Compound  Symmetry  System  Theory  Remark  Result
W  Im-3m, #229  under (001)[100] shear, all other stress components relaxed  DFT (PBEsol)  -  true shear stress (at 1.4% shear strain) 2.07 GPa; true shear stress (at 3.5% shear strain) 5.26 GPa; true shear stress (at 7% shear strain) 10.5 GPa; true shear stress (at 10.5% shear strain) 15.8 GPa; true shear stress (at 14% shear strain) 20.8 GPa; true shear stress (at 17.5% shear strain) 25.0 GPa
Os₂Sc  P6₃/mmc, #194  -  r2SCAN meta-GGA  not checked against measurements  product ρλ of resistivity and mean free path (constant mean free path, along a) 17.5 ×10⁻¹⁶ Ω m²; product ρλ of resistivity and mean free path (constant mean free path, along c) 6.07 ×10⁻¹⁶ Ω m²; product ρλ of resistivity and mean free path (constant mean free path, averaged over directions) 10.7 ×10⁻¹⁶ Ω m²
an isolated pair of neutral Sc and Sr atoms  -  lowest electronic state found, relative to the separate atoms  scalar-relativistic r2SCAN  not checked against measurements  interaction energy (0.6 Å apart) 815.4 eV; interaction energy (0.7 Å apart) 505.9 eV; interaction energy (0.8 Å apart) 321.6 eV; interaction energy (0.9 Å apart) 205.8 eV; interaction energy (1 Å apart) 134.7 eV; interaction energy (1.1 Å apart) 90.39 eV
asymmetric 33.6° grain boundary (-2 -13 5)/(-3 -3 2) (Σ33) in L12 Al3Sc  -  -  r2SCAN + Landauer transport  this method missed its lab check on pure metals' clean boundaries; a lower structure may exist; a form of nearly equal energy has another resistance  specific resistance 1.93 fΩ m²; mean electron reflection probability (incident from the (-2 -13 5) grain) 53.1 %; mean electron reflection probability (incident from the (-3 -3 2) grain) 51.1 %; Landauer conductance per area 0.2705 ×10¹⁵ S/m²
amorphous In-Ga-Zn-O (In:Ga:Zn = 1:2:1)  -  O atom (bonded to 2 Ga and 2 Zn at 1.89 to 2.32 Å), defect-free quenched configuration #4  r2SCAN meta-GGA  such values missed their lab check; a learned potential made the glass  quadrupole coupling C_Q of ¹⁷O 2.95 MHz; field-gradient asymmetry η 0.53
the gas-phase reaction Sn(dmamp)2 + H2O → Sn(OH)(dmamp) + Hdmamp  -  dmamp: 1-dimethylamino-2-methyl-2-propoxo  PBE0-D3(BJ)  -  magnitude of the transition state's imaginary frequency 217 cm-1; O-H distance in the transition state (breaking bond) 1.341 Å; Sn-O distance in the transition state (breaking bond) 2.414 Å; O-H distance in the transition state (forming bond) 1.084 Å; Sn-O distance in the transition state (forming bond) 2.403 Å
β-Si₃N₄(0001) terminated with 6.0 NH₂/nm² and 6.0 NH/nm²  -  etch step (*N)2(*NH)SiF + CHF3(g) → (*N)2SiF2 + *NH(CHF2) (CHF3 breaking the Si-N back bond (to *NH)), surface unit cell of 1.50 nm²  HSE06-D3(BJ)//r2SCAN+rVV10  not checked against measurements; other bonds change too  reaction energy (from the separated reactants to the product, at the best site found) 2.29 eV
HF₂⁻-induced splitting of Y(OH)₂(H₂O)-OY(OH)₂(H₂O) (Y₂O₃ model cluster) at its Y–O bond under aqueous conditions  -  with 3 extra explicit water molecules and 1 M etchant, route where the new group first attaches to the metal  r2SCAN-D4/SMD//B3LYP-D4  this method missed its lab check; includes the metal's uptake of water; the metal may hold too few waters; forms with a further bridge, which can be much lower, were left out  Gibbs energy of the product complex relative to the separated reactants (25 °C) -102.8 kJ/mol
freestanding (110)-oriented tetragonal Hf₀.₅Zr₀.₅O₂ (P42/nmc) thin film with a thickness of 6 cation layers  -  indexed on a 3.6 × 3.6 × 5.2 Å cell, Hf and Zr in alternate planes, 1×2 cell, bare, held to its symmetry  one-shot HSE06 on r2SCAN+rVV10 orbitals and geometries  not checked against measurements  energy of the crystal that it was cut from relative to the bulk monoclinic (P21/c) phase 125.9 meV per cation
GaSb  F-43m, #216  coherent twin boundary on (111), twin of rotation type, equibiaxial in-plane tensile strain of 2%  r2SCAN meta-GGA  -  expansion normal to the fault 0.018 Å; step in an electron's potential energy across the fault (going towards the cation face) -0.002 eV
phosphorus–titanium neutral-atom pair in isolation  -  most stable electronic state found within the spin-unrestricted approach  scalar-relativistic r2SCAN  -  expectation value of S² (1.6 Å apart) 0.81; expectation value of S² (1.8 Å apart) 0.77; expectation value of S² (2 Å apart) 0.83
3C-SiC  F-43m  interstitial Ti  HSE06 hybrid DFT  a lower state may be missing; this method missed its lab check on levels  emission width at 300 K (hole capture at charge +2) 0.36 eV